rVV10 predicts that a neutral Se-site vacancy (next to 1 In) in yttrium indium selenide (YInSe$_{3}$) (space group P3m1, No. 156) (35-atom supercell) has a theoretical widest gap near the Fermi level of 0.902 eV and a theoretical gap between filled and empty levels of 0.902 eV.
PBEsol predicts that a (100) slab of palladium zinc silicide (Pd$_{6}$ZnSi) (space group I4/mmm, No. 139) (thickness t = 8.1 Å) has a surface energy of 1.58 J/m2.
PBEsol predicts that the (110) surface of TiMnFePt (space group F-43m) (4.2 Å film) (remark: doubtful) has a magnetic moment of 0.71 μB/atom.
r²SCAN+SOC gives Pt2PdTe6 (space group P-31m) a density of states within about 0.2 eV of the Fermi level of 0.360 states/eV per atom.
vdW-DF-cx gives La incorporated on the Ta sublattice in 1T-tantalum disulphide (1/9 substitution) a density of states within about 0.4 eV of the Fermi level of 0.462 states/eV per atom.
TASK predicts that a neutral H-site vacancy in a sheet of H$_{2}$Cd$_{2}$O$_{3}$ (28-atom supercell) has a net spin moment of the cell of 1 μB and a largest spin moment on one atom of 0.443 μB.
vdW-DF-C09 predicts that the (110) surface of Sc4ZrZn (space group P4/mmm) (9.1 Å film) (remark: doubtful: it includes the strain energy of another functional's geometry) has a surface energy of 1.56 J/m2.
PBEsol gives a (10$\bar{1}$0) slab of titanium cobalt silicide (Ti$_{2}$Co$_{3}$Si) (space group P6$_{3}$/mmc, No. 194) (thickness t = 4.1 Å) a density of states within about 0.2 eV of the Fermi level of 1.097 states/eV per atom.
r2SCAN gives a neutral Ta-on-Nb antisite in TaNbSi$_{3}$C$_{5}$ (space group P3m1, No. 156) (40-atom supercell) a density of states within about 0.4 eV of the Fermi level of 0.299 states/eV per atom.
r²SCAN+rVV10 gives lithium selenoindate (space group R$\bar{3}$m, No. 166) a volume of 21.3 Å³/atom.
mTASK gives Zr incorporated on the La sublattice in double perovskite MgLa$_{2}$GeO$_{6}$ (1/6 substitution) a net spin moment of the cell of 1 μB and a largest spin moment on one atom of 0.746 μB.
PBEsol predicts that Pd substituting for Ta in Ta2GaC MAX phase (space group P63/mmc) (1 in 16) has a density of states within about 0.4 eV of the Fermi level of 0.376 states/eV per atom.